Simulation summary

Within DFT (PBEsol), the (112̄0) face of WSiC₂ (P3m1) (d_slab = 7.7 Å) is found to have an ionization potential of 4.88 eV.